Simulation summary

formula	case	functional	result
In-doped wurtzite AlN (8.33% of cations replaced), dopants in full columns along [0001]	Al<sub>44</sub>In<sub>4</sub>N<sub>48</sub> cell at its equilibrium lattice parameters	r2SCAN+rVV10	density 3.737 g/cm3; effective frequency of polar phonons polarized perpendicular to c 655 cm-1; effective polar phonon frequency parallel to c 601 cm-1
Sc-doped, O-deficient Pca2_1 HfO<sub>2</sub> with Sc on 6.25% of cation sites and O vacancies on 1.56% (charge-compensating) plus 1.56% (uncompensated) of the O sites	unstressed, disorder represented by a single Hf<sub>30</sub>Sc<sub>2</sub>O<sub>62</sub> quasirandom cell	r2SCAN+rVV10	density 10.112 g/cm3; effective polar optical phonon frequency 313 cm-1